## Co6Ge2Si (space group P-62m, No. 189)
optB88-vdW results
magnetic moment: 0.58 μB per atom

## Fe3W (space group Pm-3m)
vdW-DF2 results
magnetic moment: 0.49 μB per atom

## MgAgAs-type ErPtSb
PBEsol+SOC results
magnetic moment: 0.87 μB per atom

## IrNi5 (space group Amm2, No. 38), (010) surface, 5.1 Å thin film
GGA-PBEsol results
magnetic moment: 0.71 μB per atom

## Mn3FePdNi5 (space group Pmm2, No. 25)
DFT-LDA results
magnetic moment: 1.39 μB per atom

## Co3Ag (space group P-6m2, No. 187), (11-20) surface, 6.4 Å thin film
r²SCAN results
magnetic moment: 1.44 μB per atom

## MoCr3Rh4 (space group I4/mmm, No. 139), (100) surface, 3.7 Å thin film
r²SCAN results
remark: not the ground state; doubtful: the run may have ended in a false, metastable or unconverged electronic or spin state
magnetic moment: 1.04 μB per atom

## FePdP (space group P4/nmm, No. 129), (100) surface, 9.0 Å thin film
HSE results
magnetic moment: 0.76 μB per atom

## Fe3PdPtNi2 (space group P-1)
r²SCAN results
magnetic moment: 1.60 μB per atom

## Ti5Fe4Rh (space group P4/mmm, No. 123), (110) surface, 4.2 Å thin film
GGA-PBEsol results
magnetic moment: 0.00 μB per atom

## Pu4O4ICl3 (space group I4mm, No. 107)
HSE results
magnetic moment: 1.67 μB per atom

## SrFeRuO6 (space group P312)
MGGAC results
magnetic moment: 0.67 μB per atom

## MnFe3 (space group P63/mmc, No. 194), (0001) surface, 7.8 Å thin film
TM results
magnetic moment: 3.05 μB per atom

## Ti2CrCo (space group Fm-3m, No. 225)
GGA-PBEsol results
magnetic moment: 0.14 μB per atom

## FeCo2Pt3 (space group Cm, No. 8)
GGA-PBEsol results
magnetic moment: 1.21 μB per atom

## RhCo2Al3 (space group P4/mmm), (110) surface, 4.1 Å film
HSE results
magnetic moment: 0.56 μB per atom

## CrAlSe3 (space group P21/m)
PBEsol+U+SOC results
magnetic moment: 0.60 μB per atom

## Cr2In4SeS7 (space group Cm, No. 8)
r²SCAN results
magnetic moment: 0.53 μB per atom

## Pt5Ni (space group P-62m, No. 189)
r²SCAN results
magnetic moment: 0.47 μB per atom

## Lu2V3O8 (space group C2/m, No. 12)
r²SCAN results
magnetic moment: 0.38 μB per atom

## Gd2OS2 (space group P21/c, No. 14), (110) surface, 10.6 Å thin film
HSE results
magnetic moment: 2.80 μB per atom

## Co3B (space group Pnma), (100) surface, 7.6 Å film
r²SCAN+rVV10 results
magnetic moment: 1.14 μB per atom

## UPtGe (space group Imm2, No. 44), (100) surface, 8.7 Å thin film
r²SCAN results
magnetic moment: 0.87 μB per atom

## Rb2VF2Cl4 (space group C2/m, No. 12), (110) surface, 16.8 Å thin film
r²SCAN results
magnetic moment: 0.11 μB per atom